Within HSE06 on r2SCAN geometries, MgO (Fm-3m) (in shear on (110) along [1-10], other stresses relaxed) (remark: past the first instability in r2SCAN; on a coarse k-mesh that may miss the band edges) is found to have an energy gap E$_g$ at the strain of maximum r2SCAN stress of 5.23 eV.